DFT results

According to HSE06, triclinic Ni₉O₁₀Zn (space group P1̄, No. 2) has a κ-weighted median phonon MFP (HSE06, BTE, 300 K) of 84.7 nm and a four-phonon contribution to the total scattering rate of heat-carrying phonons at room temperature (HSE06) of 6 %.

At the HSE06 level, CuSnF6 (space group P-1) shows a κ-weighted median phonon MFP (HSE06, BTE, 300 K) of 9.2 nm and a 4-phonon scattering normalised by total scattering for heat-transporting modes at room temperature (phonon Boltzmann equation, HSE06 hybrid DFT) of 19.6 %.

At the HSE06 level, triclinic Bi₂FeGaO₆ (space group P1, No. 1) shows a κ-weighted median phonon MFP (HSE06, BTE, 300 K) of 17.8 nm and a 4-phonon scattering normalised by total scattering for heat-transporting modes at room temperature (phonon Boltzmann equation, HSE06 hybrid DFT) of 21.7 %.

At the HSE06 level, trigonal MnO₉Sr₃Ti₂ (space group P3̄m1, No. 164) shows a κ-weighted median phonon MFP (HSE06, BTE, 300 K) of 4.8 nm and a 4-phonon scattering normalised by total scattering for heat-transporting modes at room temperature (phonon Boltzmann equation, HSE06 hybrid DFT) of 13.9 %.